| crystal | space group | case | theory | remark | result |
|---|---|---|---|---|---|
| orthorhombic C₂HCl₅ | No. 62 | - | rVV10 | - | volume 20.6 Å³ per atom |
| NaLiNb2S4 | P-3m1 | - | DFT (PBEsol) | - | elastic Debye temperature 472.3 K |
| monoclinic MgAgScSe₃ | No. 8 | on the lattice of MgAgGaSe3 | mBEEF | doubtful | hole mass (harmonic mean over directions) 1.245 m_e |
| tetragonal Ta₂Co | No. 140 | -0.8% uniaxial strain along [001] | DFT (r2SCAN) | - | energy relative to the unstrained cell 0.905 meV/atom; uniaxial stress, positive in tension -2.493 GPa |
| Ta₂GaC MAX phase | No. 194 | at 8 GPa | SG4 | - | density of states within about 0.2 eV of the Fermi level 0.352 states/eV per atom |
| MgCd3S2Se2 | R3m | - | BLYP | - | hole mass (harmonic mean over directions) 0.348 m_e |
| tetragonal ordered InSb₀.₅As₀.₅ | No. 115 | -1% uniaxial strain along [110] | DFT (r2SCAN) | - | volume 31.8 Å³ per atom |
| Fe6InSb | P4/mmm | - | HSE12s | - | density of states within about 0.2 eV of the Fermi level 0.243 states/eV per atom; spin polarisation near the Fermi level -38.95 %; largest spin moment on one atom 3.227 μB |
| tetragonal YAu₂InAl | No. 129 | - | SevenNet-l3i5 (machine-learned potential) | - | energy of formation -0.58 eV per atom |
| tetragonal Ba₄Bi₂S | No. 139 | at 1.5 GPa | hybrid DFT (HSE06) | doubtful: two programs disagree under PBEsol | mean electron mass 0.27 electron masses |
| tetragonal Nb₂MnCu₉ | No. 123 | - | DFT (r2SCAN) | not the ground state | density of states within about 0.4 eV of the Fermi level 0.926 states/eV per atom; spin polarisation near the Fermi level -16.67 %; largest spin moment on one atom 4.061 μB |
| monoclinic ordered Ga₀.₅Al₀.₅P | No. 12 | - | PET-OMAD-S+D3(BJ) (machine-learned potential) | - | shear modulus (Hill average) 39.11 GPa; Young's modulus (Hill average) 100.6 GPa; Poisson's ratio (Hill average) 0.286; Vickers hardness (empirical estimate) 5.906 GPa; longitudinal speed of sound in a polycrystal 6.279 km/s; transverse speed of sound in a polycrystal 3.439 km/s |